compound & method & remark & reaction enthalpy at 298 K [eV] \\
\hline
reaction 2 MoOCl3(g) + Si2H6(g) → Mo(s) + MoO2Cl2(g) + 2 SiCl2(g) + 3 H2(g) & ωB97M(2) with measured sublimation enthalpies & the same calculation in ωB97M-V missed its lab check & -0.66 \\